Computed values

According to r2SCAN, tetragonal YSrBaSbO6 (I-4) has a formation energy of -3.00 eV/atom. At the HSE12+SOC level, CoPdGeSi3 (R3m) shows a density of electronic states g(E) within roughly 0.2 eV on either side of the Fermi level of 0.144 states/eV per atom. At the r2SCAN level, monoclinic HgPbSe2 (C2/m) shows a mean atomic volume of 26.5 Å³/atom. At the MACE-MPA-0+D3(BJ) (machine-learned potential) level, monoclinic TiMg8Si3Se16 (Pm) shows a formation energy of -1.01 eV/atom.